1. the reaction Ti(CH3CH(CH3)O)2* → Ti(CH3CH(CH3)O)* + CH3CH(CH3)O* on Si-terminated C49-TiSi2(021) (axes a < c < b): rev-vdW-DF2 Ti-O distance in the transition state (breaking bond) 2.75 Å, magnitude of the transition state's imaginary frequency (rigid slab) 42 cm-1, net Bader charge on the adsorbate in the transition state 0.10 e, zero-point correction to the forward barrier -0.02 eV
2. amorphous SiO2 with 4.1 OH per nm², MoO2Cl2 adsorbed on a full inhibitor layer of pivalic acid (bound by tBuCOOH + OH* → C5H9O2* + H2O; 2.8 per nm²), less one molecule per cell,, 1.45 nm² cell: rev-vdW-DF2//r2SCAN+rVV10 (remark: not checked against measurements; one patch of a glass that a learned potential made; the slab has a lower form) molecular adsorption energy (negative if bound) -0.46 eV
3. Si(100)-(2×1), with one Cl on each dimer atom, SiH4 adsorbed, 1.18 nm² cell, gas at 10 Pa: transition-state theory on r2SCAN+rVV10 (remark: not checked against measurements) log10 of the equilibrium fractional coverage by the intact molecule, ignoring reactions (250 °C) -8.2
4. H at the Σ11 (113)[1-10] symmetric tilt grain boundary in fcc Rh, interstitial, 2.78 solute atoms per nm²: r2SCAN meta-GGA shortest H-Rh distance 1.88 Å, Bader charge of the H solute -0.09 e, expansion normal to the boundary, relative to the clean one 0.04 Å
5. gaseous GeH2(PMe3), name: dihydrido(trimethylphosphine)germanium: r2SCAN-D4//ωB97X-D3(BJ) (remark: not checked against measurements; the ion is at best metastable) anion vertical detachment energy (the anion is in loosely held pieces) 1.52 eV
6. Ru (0001), bare, HfCl4 adsorbed on a full inhibitor layer of butylamine (bound by BuNH2 → C4H10N* + ½ H2; 2.5 per nm²), 1.57 nm² cell: r2SCAN+rVV10 shortest distance from the molecule's Cl to an inhibitor's H 2.45 Å, shortest distance from the molecule's Hf to an inhibitor's N 2.25 Å, height of the precursor's Hf above the undisturbed layer's top heavy atom 0.6 Å, net Bader charge of the adsorbed molecule -0.16 e
7. gas-phase dissociative ionization e⁻ + NiF(acac) → NiF + acac⁺ (rearranged) + 2 e⁻, acac: acetylacetonato: ωB97M-V//ωB97X-D3(BJ) (remark: not checked against measurements) thermochemical threshold energy at 0 K 12.47 eV
8. reaction Al(Cp)* → Al* + (Cp)* on Al-terminated RuAl(100): r2SCAN+rVV10//rev-vdW-DF2 (remark: the same calculation in rev-vdW-DF2 missed its lab check; DFT didn't follow the whole path) activation barrier from the adsorbed reactant 0.40 eV, energy of the transition state relative to the gas-phase reactant -0.59 eV
9. amorphous In-Ga-Zn-O (In:Ga:Zn = 3:1:1), O atom (bonded to 2 In and 2 Ga; 3.80 Å from the defect) at an O vacancy holding two H (charge +2; as one H on metal and a hydroxyl; the missing O was bonded to 1 In and 3 Zn; nearest metals In at 2.0 Å, Zn at 2.1 Å, Zn at 2.3 Å, Zn at 2.8 Å and Zn at 3.1 Å): r2SCAN meta-GGA (remark: not checked against measurements; a learned potential made the glass; without the cell's charged background, about 0.2 eV higher per unit of positive charge; with the core hole its sign may differ) initial-state O 1s binding-energy shift (relative to its element's mean in the defect-free film) 0.52 eV, initial-state O 1s binding-energy shift (relative to the same atom without the defect) -0.12 eV
10. the gas-phase dissociation RuCl(OH)⁻ → RuCl + OH⁻: ωB97M-V//ωB97X-D3(BJ) (remark: not checked against measurements) dissociation energy at 0 K 4.04 eV
11. gaseous Ru(C2H4)(CO)⁻, doublet, anion of: carbonyl(ethylene)ruthenium: ωB97X-D3(BJ) Hirshfeld charge on the Ru atom -0.03 e, Hirshfeld charge on the ethylene ligand -0.50 e, Hirshfeld charge on the carbonyl ligand -0.47 e, Hirshfeld spin population on the Ru atom 1.12, Hirshfeld spin population on the ethylene ligand -0.02, Hirshfeld spin population on the carbonyl ligand -0.10
12. glassy phosphosilicate network of composition Si32P4O74 with 0.125 P atoms per Si, reaction Si-O + H2O → Si-OH + H-O of one molecule with one Si-O bond, at one 1.63 Å bond picked for a low transition state, with the attacked Si bonded to 4 O, and the leaving O to 2 Si at an angle of 126° to the bond: rev-vdW-DF2 on r2SCAN+rVV10 geometries (remark: not checked against measurements; the glass is a bond-switching model) energy of the molecule beside the bond before it reacts (relative to the free gas and the empty glass) -0.30 eV
13. the gas-phase dissociative ionization e⁻ + B(SH) → B⁺ + SH + 2 e⁻: r2SCAN-D4//ωB97X-D3(BJ) (remark: not checked against measurements) thermochemical threshold energy at 0 K 12.83 eV
14. otherwise clean Si(001)-2×1, with one C atom just under the site, reaction BH2* → BH* + H* (decomposition of an adsorbed fragment; the group's H moves to a surface Si atom that is three or more bonds from its site, and its B atom bonds to a surface Si atom that is two bonds from its site) at the two atoms of one dimer (Si-BH2 and Si-H), 2.36 nm² cell: r2SCAN+rVV10 (remark: the surface rearranged as it relaxed) H-Si distance at the transition state (a bond that the reaction forms) 1.80 Å, B-Si distance at the transition state (a bond that the reaction forms) 2.02 Å, B-H distance at the transition state (a bond that the reaction breaks) 1.42 Å, lower bound on the transition state's imaginary frequency 192 cm-1
15. HF adsorbed on bare diamond(100), with symmetric dimers (2×1), coverage 0.99 per nm², intact: r2SCAN+rVV10 (remark: this method missed its lab check; a lower magnetic state wasn't used) adsorption energy (negative if bound) -0.22 eV
16. bare (110)-oriented molybdenum surface, Al atom (bonded to O and 2 C, and to 2 Mo of the surface) of intact adsorbed AlMe2(OiPr), coverage 0.89 per nm²: PBEsol ΔSCF on r2SCAN+rVV10 geometries (remark: its lab check passed, but had no case like this; its calibration, in a metal, may not carry over; at best metastable, as a reacted form is lower) core-level Al 2p3/2 binding energy (from the Fermi level, calibrated to one measured line) 72.71 eV
17. HF-induced splitting of the Si–N bond in a water-solvated silicon nitride cluster (Si(NH2)F2-NH2), 3 further explicit waters, etchant at 1 mol/L, associative path: DLPNO-CCSD(T)/CBS//B3LYP-D4 plus ωB97M-V/SMD solvation (remark: this method missed its lab check; ωB97M-V's Si-N barriers are far below those from measured etch rates) Gibbs energy barrier at 25 °C (largest rise from the reactants or any minimum reached first) 52.6 kJ/mol, log10 of the Eyring rate per bond in s⁻¹ (25 °C, 1 mol/L of etchant) 3.6
18. amorphous InGaZnO4 of low density (5.53 g/cm³), In atom (bonded to 4 O at 2.02 to 2.07 Å), defect-free, quenched sample 8: r2SCAN with semicore states (remark: such values missed their lab check, which had only other elements; a learned potential made the glass) quadrupole coupling C_Q of ¹¹⁵In 169 MHz
19. the aqueous half-reaction [RuO2F(OH)(H2O)] + H2O + 2 H⁺ + 2 e⁻ ⇌ [RuF(OH)3(H2O)2]: r2SCAN-D4/SMD//B3LYP-D4 with 12 explicit outer waters (remark: the method's mean absolute error on like measurements is 0.30 V) standard reduction potential vs SHE 0.92 V
20. beta-silicon nitride, B substituting for Si, charge -1, Cs symmetry, local vibrational mode: the highest of 3, mostly of atoms other than the defect's B, in a phonon gap: r2SCAN meta-GGA (remark: its lab check passed, but had no case like this) harmonic wavenumber 806 cm-1
21. W (110), bare, reaction WCl5 → WCl5* (between the inhibitors) at a full inhibitor layer of bis(dimethylamino)dimethylsilane (bound by SiMe2(NMe2)2 → SiC4H12N* + C2H6N*; 1.3 per nm²), 1.48 nm² cell: r2SCAN+rVV10 (remark: not checked against measurements; the adsorbed precursor is ionized, so this holds only at about one per cell; the top may be a constrained point on the way into the layer) activation barrier (from the adsorbed state) 0.03 eV
22. Σ79 (10 7 3)[-111] symmetric tilt grain boundary in fcc Cu: r2SCAN meta-GGA radius of the largest interstitial hole, to the nearest nucleus 2.02 Å
23. TiN(111) terminated by a full O overlayer where the next N plane would sit, with one H per three O, reaction O-H* + TiCl4 → O-TiCl3* + HCl, 0.93 nm² cell: optB88-vdW//r2SCAN+rVV10 (remark: r2SCAN+rVV10 missed its lab check on barriers; a structure isn't fully relaxed) activation barrier (from the adsorbed state) 0.47 eV, transition-state energy (relative to the separated reactants) -0.44 eV
24. polar dissociation of an isolated MoO(NH2)2 molecule to Mo(NH2)2⁺ and O⁻ by electron impact: PBE0-D3(BJ)//ωB97X-D3(BJ) (remark: not checked against measurements; a ground state's spin is unsure) thermochemical threshold energy at 0 K 11.66 eV
25. wurtzite GaN with Fe on 8.33% of the cation sites, stress-free, one quasi-random Ga44Fe4N48 cell: HSE06 hybrid DFT (remark: the same calculation in r2SCAN+rVV10 missed its lab check) optical permittivity perpendicular to c 5.31, optical permittivity along c 5.45
26. GeClBr3 → GeClBr2 + Br (gas phase): CCSD(T)//ωB97X-D3(BJ) (remark: not checked against measurements) bond dissociation energy at 0 K 3.13 eV
27. tetragonal (P42/nmc) HfO2 with Ni on 3.12% of the cation sites and compensating vacancies on 1.56% of the O sites, stress-free, one quasi-random Hf31NiO63 cell: DFT-LDA (remark: not checked against measurements; the tetragonal cell is distorted, and is tetragonal only on average) shortest edge of the pseudocubic cell 5.009 Å, middle edge of the pseudocubic cell 5.011 Å, longest edge of the pseudocubic cell 5.095 Å
28. hexagonal gallium(III) nitride, interstitial Pt atom, in the lowest form on its migration path: HSE06 hybrid DFT (remark: not checked against measurements) relaxation volume (charge 0) 22.5 Å³
29. a-Al2O3 surface, F surface density 7.2 nm⁻², reaction Al* + pyridine(g) → Al(py)* (py = pyridine) at a top Al atom (originally bonded to 2 O and 2 F), 1.11 nm² cell: r2SCAN+rVV10 (remark: not checked against measurements; one patch of a glass that a learned potential made; the surface is metastable, as it has a lower form) reaction energy of the ligand's uptake -1.94 eV
30. Ir in No. 225, substitutional Bi on the Ir site at the (111) intrinsic stacking fault: RPBE on r2SCAN geometries (remark: not checked against measurements) segregation energy (on the site nearest the fault plane, negative if bound) -0.308 eV
31. HfO2(-111) (monoclinic, hydroxylated, terminal OH 2.3/nm², bridging OH 2.3/nm²), band of the O-H stretch of hydrogen-bonded OH bonded to two Hf (one mode per cell) at the reacting site after the step O-H* + SiMe3Cl → O-SiMe3* + HCl, 1.3 nm² cell: r2SCAN+rVV10 (remark: the product may have lower forms) mean length of the stretching bonds 0.980 Å, Cartesian force constant between the bond's two atoms (along the bond) 41.2 eV/Å², hydrogen-bond length from H to O 1.96 Å
32. gaseous TeH(NCO), name: hydrido(isocyanato)tellurium: ωB97X-D3(BJ) zero-point energy 0.539 eV, lowest harmonic wavenumber 66 cm-1, highest harmonic wavenumber 2338 cm-1